Simulation summary

Within r2SCAN+rVV10, the YNiBi(110)/SnO2(100) interface is found to have a work of separation (WoS) of 1.81 J/m^2, a closest atomic contact across the interface of 2.00 Å and an interfacial dipole energy of -2.05 eV.